Simulation summary

crystal & space group & method & plasma frequency [eV] & rms Fermi velocity [×10⁵ m/s] & resistivity times mean free path [×10⁻¹⁶ Ω m²] & lowest plasma frequency [eV] & highest plasma frequency [eV] & resistivity times mean free path along best axis [×10⁻¹⁶ Ω m²] \\
\hline
yttrium silver germanide (YAg$_{2}$Ge$_{2}$) & I4/mmm, tetragonal & DFT-r2SCAN & 4.37 & 8.61 & 22.8 & 3.97 & 4.55 & 22.1 \\
Sr$_{2}$IrPtAl$_{4}$ intermetallic & Amm2, orthorhombic & DFT-r2SCAN & 3.99 & 5.38 & 17.7 & 2.72 & 4.73 & 13.1 \\
Co2PdTa4Se12 & C2/m & r²SCAN+rVV10 & 1.14 & 4.18 & 179 & 0.16 & 1.94 & 65.4 \\
zirconium iridium platinum silicide (Zr$_{2}$IrPt$_{3}$Si$_{4}$) & P$\bar{4}$m2, tetragonal & DFT-r2SCAN & 2.53 & 4.89 & 39.1 & 1.89 & 2.79 & 31.6 \\